compound & space group & system & method & workfunction [eV] \\
\hline
eta-Ti3NiAl2N & - & (1 1 0) surface, terminated by a half-occupied layer of Al, with Ti2NiAl2N beneath & r2SCAN & 3.95 \\
ErNiSn & Pnma & (001) surface, ending in Er over NiSn & r2SCAN & 3.29 \\
B13C2 & R-3m & (0001) surface, ending in 3 B over C & r2SCAN & 4.87 \\
MnN & Pmmn & (001) surface, ending in Mn over N & r2SCAN & 3.96 \\